Computed values

## h-BN, C(N)-C(N) associate, at the measured lattice, charge -1, spin 1/2, about C2v symmetry
PBEsol on HSE06 geometries results
net spin on all the B atoms: 0.23 electrons
net spin on all the C atoms: 0.57 electrons
net spin on all the N atoms: 0.20 electrons